According to r²SCAN+U+rVV10, Ga$_{2}$TiO$_{4}$Se [P1, triclinic] has a formation energy per atom of -2.23 eV/atom.

At the r2SCAN level, CdCr$_{2}$Te$_{2}$ [P-4m2, tetragonal] shows a shear modulus G of 7 GPa and a Young's modulus (Y) of 19 GPa.

At the r²SCAN+rVV10 level, Y$_{4}$CN$_{2}$ [P4$_{1}$22, tetragonal] shows a formation energy per atom of -1.30 eV/atom.

According to r2SCAN, Mg$_{3}$W$_{5}$Ag$_{2}$ [P4/mmm, tetragonal] has a magnetic moment of 0.00 μ_B/atom.

According to r2SCAN, the Ra$_{2}$Ge(110) surface [Fm-3m, cubic] has a specific surface energy of 0.41 J/m².

According to r²SCAN+rVV10, Zn$_{3}$Bi [P-1, triclinic] has a cell volume per atom of 19.9 A^3/atom.

At the r2SCAN level, LiReO$_{4}$ [P1, triclinic] shows a calculated E$_{g}$^dir of 4.84 eV.

According to r²SCAN+U, Co$_{3}$ZrO$_{5}$ [P2$_{1}$/m, monoclinic] has a cell volume per atom of 10.2 A^3/atom.

At the r2SCAN level, ZnO [F-43m] shows a density ρ of 5.73 g/cm3, a decomposition energy ΔE$_{d}$ (compound minus competing phases) of 9 meV per atom and a crystal binding energy relative to isolated atoms of 3.78 eV/atom. Experimentally, ZnO (wurtzite, P63mc) has a cohesive energy of 3.76 eV per atom. Experimentally, ZnO (zincite, P63mc) has a density of 5.6 g/cm³ (synthetic).

At the HSEsol level, Cs$_{3}$Au$_{3}$Bi$_{2}$ [R-3m, rhombohedral] shows a calculated electronic band gap of 1.51 eV.

At the r2SCAN level, Nb$_{3}$V$_{2}$Te$_{4}$ [C2/m, monoclinic] (without spin polarization) shows a cell volume per atom of 22.7 A^3/atom.

According to HSE06, In$_{2}$MoO$_{5}$ [P2$_{1}$/c, monoclinic] has a magnetic moment of 0.00 μ_B/atom.

At the r2SCAN level, MgSc$_{2}$ZrO$_{6}$ [R3, rhombohedral] shows a Young's modulus (Y) of 222 GPa.

At the r2SCAN level, Nd$_{2}$EuVSe$_{6}$ [Pnn2, orthorhombic] shows a density ρ of 6.44 g/cm3, a decomposition energy ΔE$_{d}$ (compound minus competing phases) of 38 meV per atom and an electronic DOS g(E$_{F}$) of 0.54 per eV per atom.

At the r²SCAN+U level, Co2GaF7 [P21212] shows a calculated electronic band gap of 3.76 eV.

According to r2SCAN, ordered Ga$_{0.5}$Al$_{1.5}$O$_{3}$ [R-3, rhombohedral] has a decomposition energy ΔE$_{d}$ (compound minus competing phases) of 13 meV per atom.

According to r2SCAN, Nb$_{3}$Cr$_{2}$In [P6$_{3}$/mmc, hexagonal] has a density ρ of 7.96 g/cm3, a decomposition energy ΔE$_{d}$ (compound minus competing phases) of 171 meV per atom, a crystal binding energy relative to isolated atoms of 4.66 eV/atom and an electronic DOS g(E$_{F}$) of 0.40 per eV per atom.

At the r2SCAN level, MnFe$_{3}$PtB$_{4}$ [P4$_{2}$mc, tetragonal] shows a shear modulus G of 138 GPa and a Young's modulus (Y) of 345 GPa.

According to HSE06, Ti$_{2}$RuO$_{6}$ [P2$_{1}$/c, monoclinic] has a mean altermagnetic spin-splitting energy calculated with the HSE06 hybrid functional of 0.077 eV.

According to r2SCAN, TiMoBe$_{4}$ [P6$_{3}$/mmc, hexagonal] has a density ρ of 4.68 g/cm3, a decomposition energy ΔE$_{d}$ (compound minus competing phases) of 30 meV per atom, a crystal binding energy relative to isolated atoms of 4.51 eV/atom and an electronic DOS g(E$_{F}$) of 0.38 per eV per atom.

According to PBEsol+DMFT at 600 K with a fixed double counting, paramagnetic, Sc$_{3}$NbFe$_{4}$Co$_{2}$Be$_{2}$ [Cm, monoclinic] (double counting: fixed, bands: pbesol, kelvin: 600) has a paramagnetic DMFT band gap of 0.0 eV, a m*/m$_{band}$ (DMFT) of 2.15, a Sommerfeld parameter γ per f.u. in dynamical mean-field theory (DMFT) of 125.6 mJ/(mol K²), a largest persistent on-site moment along one axis in the paramagnetic DMFT solution of 1.01 Bohr magnetons and a largest equal-time local moment along one axis in DMFT of 1.99 Bohr magnetons.

At the r2SCAN level, the LuTaOs$_{4}$Sn$_{2}$(103) surface [P4/mmm, tetragonal] shows a work function of 4.19 eV.

At the r²SCAN+rVV10 level, FeTiAsSe2 [P21/m] shows a density ρ of 5.23 g/cm3, a decomposition energy ΔE$_{d}$ (compound minus competing phases) of 145 meV per atom, a crystal binding energy relative to isolated atoms of 4.35 eV/atom and an electronic DOS g(E$_{F}$) of 0.12 per eV per atom.

At the the learned potential PET-MAD, at its own relaxed structure and not DFT's level, ScWP2 [Pmmn] shows a MLIP-relaxed volume of 16.63 A^3/atom, a MLFF-predicted E$_{form}$ after MLFF relaxation of -0.906 eV/atom and a ML-potential decomposition energy (negative if stable, all structures relaxed with the same potential) of 150 meV per atom.

At the r2SCAN level, the TaNb$_{4}$Fe$_{4}$Si$_{4}$(310) surface [I4/m, tetragonal] shows a work function of 4.25 eV.

According to r²SCAN+U, YMnBO$_{5}$ [P2$_{1}$/c, monoclinic] has a density ρ of 4.57 g/cm3 and a decomposition energy ΔE$_{d}$ (compound minus competing phases) of 19 meV per atom.

According to r²SCAN+rVV10, Ta$_{2}$WO$_{7}$ [P2$_{1}$/c, monoclinic] has a density ρ of 9.31 g/cm3, a decomposition energy ΔE$_{d}$ (compound minus competing phases) of 15 meV per atom, a crystal binding energy relative to isolated atoms of 7.32 eV/atom and an electronic DOS g(E$_{F}$) of 0.06 per eV per atom.

At the r2SCAN level, La2CuSiN4 [P1] shows a magnetic moment of 0.01 μ_B/atom.

According to r2SCAN, Ba4SnIr2O12 [R-3m] (remark: the magnetic order is undecided) has a magnetic moment of 0.00 μ_B/atom.

At the HSE06 level, MoAgSbS [P63mc] shows a calculated electronic band gap of 0.63 eV.

At the PBEsol level, Y$_{2}$CdTi$_{2}$S$_{7}$ [C2/m, monoclinic] shows a K$_{0}$ of 92 GPa.

At the r2SCAN level, the (10-11) surface of Ti2InN [P63/mmc] shows a specific surface energy of 1.66 J/m².